We ran DFT-PBE on vacancy-ordered double perovskite PbCs₂Cl₆ and found that its calculated electronic band gap is 1.41 eV.